DFT results

Calculations on monoclinic KH2PO3S (Cm) with DFT (PBEsol) yield a lowest optical phonon frequency at Γ (imaginary shown as negative) of 82.94 cm⁻¹, a mean high-frequency relative permittivity of 2.797 and an orientationally averaged refractive index in the long-wavelength limit of 1.672.
Calculations on trigonal Cd5ZnS2Te4 (P3m1) with HSE06 hybrid DFT yield an average volume per atom of 31 Å^3/atom.